1. Ca4 N2 Se1 (space group Cmcm): SevenNet-0 (machine-learned potential) lowest zone-center optical phonon frequency (negative if imaginary) 64.55 cm⁻¹
2. In1 Ni1 Y1 (space group C2/m): r²SCAN min. NN distance for Ni 2.616 Å
3. Al1 C2 Hf1 Nb2 (space group P6_3/mmc): PET-OMAD-S (machine-learned potential) K0 175 GPa
4. Co1 Ni5 (space group C2/m): GGA-PBEsol electronic density of states near the Fermi level (within about 0.2 eV) 1.310 states/eV per atom, spin polarisation in the vicinity of the Fermi level -75.71 %, max. atomic spin moment ms 1.708 Bohr magnetons
5. YNi3Si2 (space group P6/mmm), on the lattice of YRh3Si2: r²SCAN net magnetic moment μ 0.00 Bohr magnetons per atom
6. Al1 In1 O6 W1 (space group P-31c), ε_biax = -2.4% in the (11-20) plane: r²SCAN calculated Eg^dir 3.317 eV
7. high-pressure orthorhombic iron tetraphosphide: HSE calculated E_gap 1.86 eV [observed: FeP4 (monoclinic, P21/c): band gap 0.32 eV (300 K, thermal gap, twice the resistivity activation energy, resistivity vs temperature)]
8. Hf2SnS4Se2 (space group P3m1), -0.75% biaxial strain in the (0001) plane: r2SCAN+rVV10 V/N 23.3 Å^3/atom
9. Ni3Sn-type Ni3In: GGA-PBEsol net magnetic moment μ 0.12 Bohr magnetons per atom
10. IrCoAl2 (space group P4/mmm), +1% biaxial strain in the (001) plane: PBEsol+DMFT largest long-lived d-shell local moment in the paramagnetic state 0.235 Bohr magnetons, maximum equal-time d-shell moment 1.346 Bohr magnetons, effective mass enhancement 1.478
11. Pr1 Rb1 Se2 (space group R-3m), external pressure of 1.5 GPa: HSE calculated E_gap 0.00 eV
12. Bi1 Ca2 Co1 O6 (space group C2/m): GGA-PBEsol V/N 11.9 Å^3/atom
13. Al3 Ta1 Ti2 (space group Cmmm): HSE electronic density of states near the Fermi level (within about 0.2 eV) 0.451 states/eV per atom
14. As1 B3 In1 P3 (space group Cm): r²SCAN shortest In–X distance (X in the first shell) 2.373 Å, longest In bond length in the first coordination shell 2.440 Å
15. cubic perovskite BaVO3, +3% axial strain in the [111] direction: LAK (remark: doubtful) net magnetic moment μ 0.20 Bohr magnetons per atom
16. Cu2 Pd1 Te6 (space group P-31m), +1.5% (0001) biaxial strain, out-of-plane dimension fixed: MACE-MPA-0 (machine-learned potential) ΔE vs. the undeformed cell 4.471 meV per atom, mean in-plane normal stress in the tension-positive convention 1.893 GPa